formula; space group; case; functional; remark; result
Pd2Ga3 intermetallic; #164; -; SOGGA; -; mean density of states in a window of roughly ±0.4 eV centred on EF 0.277 states/eV per atom
ZrNbMo2Ge2 (zirconium niobium molybdenum germanide); #31; -; PBEsol; -; mean density of states in a window of roughly ±0.4 eV centred on EF 0.624 states/eV per atom
Al4N2PAs; #38; -; PBEsol+D3; -; mean density of states in a window of roughly ±0.4 eV centred on EF 0.137 states/eV per atom
La2PdPtGe4 (lanthanum palladium platinum germanide); #38; 1 + 1 superlattice; PBEsol; -; mean density of states in a window of roughly ±0.4 eV centred on EF 0.392 states/eV per atom
FeRuAl2; P4/mmm; -; r2SCAN; -; "mean density of states in a window of roughly ±0.4 eV centred on EF 0.603 states/eV per atom; spin polarization around the Fermi energy -62.32 %; maximum local spin moment 2.153 μB"
In2Ga2PN2Sb; #81; 2 + 2 superlattice; PBEsol; -; mean density of states in a window of roughly ±0.4 eV centred on EF 0.211 states/eV per atom
Ta2Mo2CoIrRh2; Pmmm; 1 + 1 superlattice; HSE06; -; "mean density of states in a window of roughly ±0.4 eV centred on EF 0.588 states/eV per atom; GH 118.5 GPa; Hill-averaged Young's modulus 312.2 GPa; isotropic Poisson ratio (VRH) 0.317; polycrystalline longitudinal sound velocity 5.535 km/s; transverse elastic wave velocity in the polycrystal 2.864 km/s"
Mo2SiGe3; #38; -; SCAN; -; mean density of states in a window of roughly ±0.4 eV centred on EF 0.151 states/eV per atom
Sr2Pd2Ga intermetallic; #43; -; HSEsol; -; mean density of states in a window of roughly ±0.4 eV centred on EF 0.414 states/eV per atom
MoWFe2Pt4 intermetallic; #123; 2 + 2 superlattice; r2SCAN; -; "mean density of states in a window of roughly ±0.4 eV centred on EF 0.569 states/eV per atom; spin polarization around the Fermi energy -22.30 %; maximum local spin moment 3.299 μB; local orbital moment on the most magnetic species 0.058 μB"
Co2Cu3Pd3 intermetallic; #59; 2 + 2 superlattice; r2SCAN; doubtful; mean density of states in a window of roughly ±0.4 eV centred on EF 0.586 states/eV per atom
Ti2W2S5Se3; #8; -; LDA; -; mean density of states in a window of roughly ±0.4 eV centred on EF 0.560 states/eV per atom
Fe3Ir; P63/mmc; -; TM; -; mean density of states in a window of roughly ±0.4 eV centred on EF 1.315 states/eV per atom
Rh3Co intermetallic; #221; -; PBEsol+SOC; -; "mean density of states in a window of roughly ±0.4 eV centred on EF 1.478 states/eV per atom; maximum local spin moment 1.769 μB; maximum absolute site-resolved orbital moment m_orb 0.085 μB"
La2PdPtGa2N2; P-4m2; 1 + 1 superlattice; WC; -; mean density of states in a window of roughly ±0.4 eV centred on EF 0.336 states/eV per atom
WV2Re2Al intermetallic; #44; 1 + 1 superlattice; r2SCAN+SOC; -; mean density of states in a window of roughly ±0.4 eV centred on EF 0.573 states/eV per atom